First-principles data

Crystal	Space group	Method	Result	experimental value
cobalt distannide	I4/mcm, no. 140	r²SCAN	bulk modulus B0 105 GPa	-
Ti₃Ru₄Sb₂	R3m, no. 160	r²SCAN	volume 16.3 Å³/atom	-
FeGa₂Te₄	I-4, no. 82	r2SCAN+rVV10	volume 30.1 Å³/atom	-
Bi2Se3	R-3c	r2SCAN+rVV10	rigidity modulus 11 GPa; elastic modulus 30 GPa	Bi2Se3 (R-3m): Young's modulus = 58.6 GPa (thin film on sapphire, approximate value)